First-principles data

Mn3SnP6O24 (space group P1) | r2SCAN+U | Pugh's ratio B/G 1.31 | longitudinal sound velocity 6.32 km/s | shear-wave speed c_s 3.89 km/s | average speed of sound 4.29 km/s | T_D 551 K | minimal lattice thermal conductivity (k_min) 1.5 W/m·K